| compound | system | functional | remark | partial charge of the reacting Ru atom at the transition state from Bader analysis [e] | partial charge of the reacting Hf atom at the transition state from Bader analysis [e] |
|---|---|---|---|---|---|
| clean Ru(0001) | reaction [C2H3O2]* + Hf(NO3)4 → NO3* + [C2H3O2]Hf(NO3)3* at a full inhibitor layer of acetic acid (bound by AcOH → C2H3O2* + ½ H2; 7.6 per nm²), supercell area of 1.57 nm² | r2SCAN+rVV10 | an inhibitor lifts off the surface, over an unknown barrier; an unconfirmed saddle | 0.20 | 2.70 |